At the r2SCAN level, Sr4Hf3O10 [I4/mmm] (+1% biaxial strain in the (110) plane) shows a lattice strain perpendicular to the (110) planes of -0.706 %.
At the r2SCAN level, HfPd [P4/nmm] ((110) biaxial strain, ε = -3%) shows a lattice strain perpendicular to the (110) planes of 2.254 %.
According to r2SCAN, CuLa2Ni4Si3 [P-4m2] ((110) biaxial strain, ε = -1.5%) has a lattice strain perpendicular to the (110) planes of 2.224 %.
At the HSE06 level, Br5Cs2HfI [I4mm] ((110) biaxial strain, ε = -1%) shows a lattice strain perpendicular to the (110) planes of 0.866 %.
At the PBEsol level, Ag3Co3CuRh [P-4m2] ((110) biaxial strain, ε = -1.5%) shows a lattice strain perpendicular to the (110) planes of 1.606 %.
According to r2SCAN, PbPd2Sc2 [P4/mbm] ((110) biaxial strain, ε = -3%) has a lattice strain perpendicular to the (110) planes of 3.182 %.
According to r2SCAN, Au3Mg4 [I4/mmm] ((110) biaxial strain, ε = +3.6%) has a lattice strain perpendicular to the (110) planes of -1.880 %.
At the r2SCAN level, MgCdSc3Ag [I4/mmm] (-1% biaxial strain in the (110) plane) shows a lattice strain perpendicular to the (110) planes of 1.102 %.
At the r2SCAN level, O2TeY2 [I4/mmm] ((110) biaxial strain, ε = +2%) shows a lattice strain perpendicular to the (110) planes of -0.992 %.
According to r2SCAN, ordered PbS0.4Se0.2Te0.4 [I4mm] ((110) biaxial strain, ε = +3%) has a lattice strain perpendicular to the (110) planes of -0.829 %.
At the PBEsol level, CoCuTi4 [P4/mmm] ((110) biaxial strain, ε = -0.5%) shows a lattice strain perpendicular to the (110) planes of 0.512 %.
At the r2SCAN level, CuPd2Zr [I4/mmm] ((110) biaxial strain, ε = -1.5%) shows a lattice strain perpendicular to the (110) planes of 1.217 %.
According to r2SCAN, Cu9GeIn2 [P4/mmm] ((110) biaxial strain, ε = +2%) has a lattice strain perpendicular to the (110) planes of -1.585 %.
According to PBEsol, CuNi4Pt4 [I4/mmm] ((110) biaxial strain, ε = +3%) has a lattice strain perpendicular to the (110) planes of -4.070 %.
At the r2SCAN level, AlCaIrTi [P4/nmm] ((110) biaxial strain, ε = -0.5%) shows a lattice strain perpendicular to the (110) planes of 0.397 %.
At the PBEsol level, Fe2Ni3Cu [P4/mmm] (-0.75% biaxial strain in the (110) plane) shows a lattice strain perpendicular to the (110) planes of 0.962 %.